We ran HSE06//r²SCAN+rVV10 on initially clean GaAs(110) after adsorption of 1.5 H atoms per nm² (surface unit cell of 1.35 nm²) (remark: r2SCAN+rVV10 missed its lab check on level shifts) and found that its ΔE_vac vs. the unmodified surface (referenced to the potential deep in the slab) is -0.03 eV.